DFT results

With HSE06+D3, we obtain for YSbBr6 in R3 a calculated VBM–CBM gap of 3.98 eV.
With DFT-r2SCAN, we obtain for SrClF in Pnma a calculated VBM–CBM gap of 6.71 eV.
Calculations on HgPd3 in I4/mmm with r²SCAN+rVV10 yield a calculated VBM–CBM gap of 0.00 eV.
With DFT-r2SCAN, we obtain for Hg5Mg3Sr2 in P4/mbm a calculated VBM–CBM gap of 0.00 eV.
With DFT-PBEsol, we obtain for SnTaS2 in P63/mmc a calculated VBM–CBM gap of 0.00 eV. In the lab, it shows a band gap of 0 eV (a metal, no gap).
Calculations on LaScGe in I4/mmm with DFT-r2SCAN yield a calculated VBM–CBM gap of 0.00 eV.
Calculations on LiSbS2 in Fdd2 with DFT-HSE06 yield a calculated VBM–CBM gap of 0.87 eV.
With r²SCAN+rVV10, we obtain for AuTl2Br in I4/mcm a calculated VBM–CBM gap of 0.00 eV.